Within RPBE//r2SCAN+rVV10, the reaction O-Si(OEt)3* + H2O → O-Si(OH)(OEt)2* + EtOH (co-reactant's ligand exchange; following O-H* + Si(OEt)4 → O-Si(OEt)3* + EtOH; the grafted Si is bonded to one O of the surface) on a-InGaZnO4 with 6.9 OH/nm² (A = 1.16 nm² per surface cell) (remark: not checked against measurements; one patch of a glass that a learned potential made) is found to have an adsorption energy before reaction (negative if bound) of -0.21 eV, a reaction energy (from the separated reactants to the separated products) of -0.24 eV, a reaction energy (from the separated reactants to the separated products, at the best site found) of -0.37 eV, a reaction energy (from the separated reactants to the adsorbed products, before desorption) of -0.17 eV and a desorption energy of the gaseous product of -0.07 eV.
Within HSE06 on r2SCAN+rVV10 geometries, a free-standing (100) film of 6 cation layers cut from antipolar orthorhombic (Pbca) HfO2 (indexed on a 10.0 × 5.2 × 5.0 Å cell, with 1 HF taken up on each face per 26 Å² cell) (remark: this method missed its lab check; sensitive to the arrangement of H; the k-mesh can miss a band edge) is found to have an ionisation energy (from the bulk band edge, mean of both faces) of 9.22 eV.
the gas-phase reaction GeMe3(StBu) → GeMe3 + StBu was studied in a collision-limit estimate on r2SCAN-D4//PBE0-D3(BJ) (remark: not checked against measurements), where its log10 of an upper bound on the high-pressure rate constant in s⁻¹ (200 °C) equals -15.3, its log10 of an upper bound on the high-pressure rate constant in s⁻¹ (300 °C) equals -9.2 and its log10 of an upper bound on the high-pressure rate constant in s⁻¹ (400 °C) equals -5.0.
the gas-phase protolysis MoH2Cp2 + CH3OH → MoH(CH3O)Cp2 + H2 was studied in ωB97M-V//ωB97X-D3(BJ) (remark: this method missed its lab check on activation energies), where its activation enthalpy at 298 K (from separated reactants, singlet path) equals 224.0 kJ/mol.
Within PBE0-D3(BJ), the gas-phase reaction GaCl2(NHiPr) → GaCl2(NH2) + propene is found to have a magnitude of the transition state's imaginary frequency of 1671 cm-1, a C-H distance in the transition state (breaking bond) of 1.656 Å, a N-C distance in the transition state (breaking bond) of 1.541 Å and a N-H distance in the transition state (forming bond) of 1.160 Å.
The reaction Hf-O + H2 → Hf-H + H-O of one molecule with one Hf-O bond in amorphous HfSiO4 (at one 1.94 Å bond picked for a low transition state and for a low product, with the attacked Hf bonded to 7 O, and the leaving O to 2 Hf at an angle of 122° to the bond, before the molecule comes) was studied in r2SCAN+rVV10 (remark: a learned potential made the glass), where its Bader charge of the attacked Hf equals 2.64 e and its Bader charge of the leaving O equals -1.22 e.
Within DD-RSH-CAM, the P(Al) defect in aluminium antimonide [#216] (remark: spin-orbit coupling matters here, and is left out) is found to have a transition level above valence band (+2/+1) of 0.33 eV, a transition level below conduction band (+2/+1) of 1.46 eV, a transition level above valence band (+1/0) of 0.73 eV and a transition level below conduction band (+1/0) of 1.06 eV.
the reaction [RuF(OH)3(H2O)2](aq) ⇌ [RuF(OH)4(H2O)]⁻(aq) + H⁺(aq) was studied in LC-ωPBE-D3(BJ)/SMD//B3LYP-D4 with no outer waters and a literature proton hydration energy (remark: the same calculation in ωB97M-V/SMD missed its lab check; the method's mean absolute error on like measurements is 4.1 log units), where its pKa at 25 °C equals 8.2.